Computed values

We ran rev-vdW-DF2 on a neutral Sc monovacancy (6-fold site) in MgSc<sub>4</sub>C<sub>2</sub>S (P-6m2) (32-atom supercell) and found that its density of states within about 0.4 eV of the Fermi level is 0.386 states/eV per atom.